DFT results

crystal; case; functional; remark; ground-state partial charge on Hf from Bader analysis [e]; Bader charge of Hf with the core hole (hole charge included) [e]; range of initial-state Hf 4f7/2 core-level shifts among like atoms (max − min) [eV]
hydroxylated monoclinic HfO2(-111) surface (2.3 terminal OH/nm², 2.3 bridging OH/nm²); "surface Hf atom (bonded to 6 O, and to I of the adsorbate; 1.6 Å below the adsorbate-free surface's top heavy atom; one of 3 alike) beside intact adsorbed TiI4, areal coverage of 0.76 per square nanometer"; r²SCAN on r²SCAN+rVV10 geometries; a bond of the surface opens; 2.64; 2.74; 0.30